Calculated properties

formula; system; theory; remark; result
bare TiN(100); "reaction [C6H6N]* + RuCpEt(CO)2 → Et* + [C6H6N]Ru(C5H5)(CO)2 (RuCpEt(CO)2 = dicarbonyl(cyclopentadienyl)(ethyl)ruthenium) at a full inhibitor layer of aniline (bound by aniline → C6H6N* + ½ H2; 4.5 per nm²), 1.78 nm² cell, gas at 10 Pa"; transition-state theory on optB88-vdW//r²SCAN+rVV10; "not checked against measurements; from a constrained structure, not a true saddle; the final products' energy is unknown; with estimated vibrations"; "log10 of the net rate per site in s⁻¹, ignoring competing reactions (150 °C) -69.5; log10 of the net rate per site in s⁻¹, ignoring competing reactions (250 °C) -56.6; log10 of the net rate per site in s⁻¹, ignoring competing reactions (350 °C) -47.8"
bare W(110) slab; "reaction Zr(NMe2)4 → C8H23N4Zr* + H* (by C-H scission; Zr(NMe2)4 = tetrakis(dimethylamido)zirconium) at a full inhibitor layer of butanethiol (bound by BuSH → C4H9S* + ½ H2; 6.1 per nm²), 1.48 nm² surface unit cell"; optB88-vdW//r²SCAN+rVV10; "not checked against measurements; from a constrained structure, not a true saddle"; "transition-state energy (relative to the separated reactants) 6.65 eV; activation barrier (from the adsorbed state) 7.33 eV; shift of the transition-state energy by the inhibitor (inhibited less uninhibited surface, each at its best site) 9.73 eV"